Calculated properties

According to r²SCAN, ScMoN2 (space group P63/mmc) has a density of 6.71 g/cm^3, a crystal binding energy relative to isolated atoms of 6.04 eV per atom and a Fermi-level density of states of 0.761 per eV per atom. At the r2SCAN+rVV10 level, Ag2CdSiO4 (space group I-4) shows a density of 6.67 g/cm^3, an energy above the convex hull of competing phases of 70 meV atom⁻¹ and a crystal binding energy relative to isolated atoms of 4.46 eV per atom. According to GGA-PBEsol, Hf4GaN2 (space group Cmcm) has a density of 13.11 g/cm^3, an energy above the convex hull of competing phases of 39 meV atom⁻¹ and a Fermi-level density of states of 0.33 per eV per atom. According to r²SCAN, Lu2AuHg (space group Fm-3m) has a density of 13.74 g/cm^3, an energy above the convex hull of competing phases of 12 meV atom⁻¹ and a Fermi-level density of states of 0.47 per eV per atom. At the r2SCAN+rVV10 level, RbK2TbV2O8 (space group P-3m1) shows a density of 3.99 g/cm^3 and an energy above the convex hull of competing phases of 2 meV atom⁻¹. At the r²SCAN level, CrB-type zirconium monosilicide shows a density of 5.62 g/cm^3, an energy above the convex hull of competing phases of -103 meV atom⁻¹, a crystal binding energy relative to isolated atoms of 6.16 eV per atom and a Fermi-level density of states of 0.24 per eV per atom. In the lab, ZrSi (orthorhombic) shows a density of 5.66 g/cm³. At the r2SCAN+rVV10 level, Mg2Ga2Se3S2 (space group P-3m1) shows a density of 4.10 g/cm^3, an energy above the convex hull of competing phases of 4 meV atom⁻¹ and a crystal binding energy relative to isolated atoms of 3.80 eV per atom. According to r²SCAN, Sr3In2O6 (space group I4/mmm) has a density of 5.65 g/cm^3, an energy above the convex hull of competing phases of 81 meV atom⁻¹ and a crystal binding energy relative to isolated atoms of 4.90 eV per atom.